MACE-MPA-0 (machine-learned potential) gives the S_Bi⁰ defect in MnBiS2Cl [Pnma, No. 62] (relative to the pure elements, supercell of 40 atoms) (remark: not the ground state) a formation enthalpy of 2.1 eV.

r²SCAN gives Cr substituting for Ti (site 1 of 2) in HfTi2NbN4 [P4mm] (1 in 8) (remark: doubtful: it includes the strain energy of another functional's geometry) a substitutional energy of 2.8 eV.

LDA predicts that YGaI4 [C2/m, No. 12] has a calculated VBM–CBM gap of 0.7 eV.

PET-OMat-S (machine-learned potential) predicts that the Bi_As defect in BaNbNiAs2 [I-4m2, No. 119] (site fraction 1/10) has a substitutional energy of 1.6 eV.

r2SCAN+D3(BJ) gives a neutral Te vacancy (site 2 of 7) in HgZn7SeTe7 [Pm] (32-atom cell, from the pure elements) a formation enthalpy of 3.4 eV.

HSE06 predicts that Ti3Ru8Al5 [I4mm] has an electronic DOS in a window of about ±0.4 eV centered on the Fermi energy of 0.477 states/eV per atom.

GGA-PBEsol gives the Te_Se defect (site 1 of 2) in Pb8S5Se3 [P-1, No. 2] (site fraction 1/6) a calculated energy of the lowest unoccupied state relative to the highest occupied state of 0.165 eV.

HSE06 predicts that the (110) K2NaCrH6 surface [Fm-3m, No. 225] (film 5.7 angstroms in thickness) has a calculated VBM–CBM gap of 4.0 eV.

r2SCAN+D3(BJ) predicts that a 2D sheet of ZnPS3 [R-3, No. 148] (1L) has a formation energy of -0.5 eV atom⁻¹.

HSE06 gives the (110) surface of HgZnSSe [P2221] (12.2 Å film) an ionization energy of 6.2 eV.

r2SCAN+SOC gives SrRh2As2 [P21/c] an electronic DOS in a window of about ±0.4 eV centered on the Fermi energy of 0.397 states/eV per atom.

GGA-PBEsol predicts that BaAu3Ge [I4mm, No. 107] has a formation energy of -0.5 eV atom⁻¹.

HISS gives a neutral Fe vacancy (8-fold site) in Fe8Ga [I4/mmm] (27-atom cell) an electronic DOS in a window of about ±0.4 eV centered on the Fermi energy of 0.287 states/eV per atom, a spin polarization around the Fermi energy of -19.64 %, a total spin moment ms of the cell of 66.36 μ_B and a maximum atom-resolved spin moment of 3.188 μ_B.

r²SCAN gives the I_S defect (site 4 of 4) in TaPt3S4Se4 [P3m1, No. 156] (site fraction 1/12) (remark: doubtful: it includes the strain energy of another functional's geometry) a substitutional energy of 0.6 eV.

HSE06 predicts that the (11-20) BaSrCu2Si2 surface [P-3m1, No. 164] (film 4.1 angstroms in thickness) (remark: doubtful: it includes the strain energy of another functional's geometry) has a surface energy σ of 0.8 J m⁻².

DD-r2SCANH gives Sc2GaAl2N5 [R-3m, No. 166] a calculated maximum gap around the Fermi energy of 2.592 eV and a calculated energy of the lowest unoccupied state relative to the highest occupied state of 2.592 eV.